| Formula | Space group | Functional | Remark | E_f [eV per atom] |
|---|---|---|---|---|
| MoTa2Nb | F-43m | BLYP | - | -0.06 |
| IrLiSe2 | P-3m1 | r²SCAN | - | -0.76 |
| zinc metagermanate | C2/c | r²SCAN+D3(BJ) | doubtful: it includes the strain energy of another functional's geometry | -1.76 |
| PtMo2Ti | P42/mmc | DFT-LDA | doubtful: it includes the strain energy of another functional's geometry | -0.35 |
| Ga4In3Sb7 | R3m | DFT-LDA | doubtful: it includes the strain energy of another functional's geometry | -0.08 |
| HfTi2GeC4 | P3m1 | optB88-vdW | doubtful: it includes the strain energy of another functional's geometry | -0.17 |
| SnMoO2 | C2/m | HSE | doubtful: it includes the strain energy of another functional's geometry | -1.20 |
| SnHgAg2S3Te | Cm | GGA-PBEsol | - | -0.20 |